formula, symmetry, method, volume [Å³/atom]
Cs2HI, P4/mbm, PET-MAD-S 1.6+D3(BJ) (machine-learned potential), 42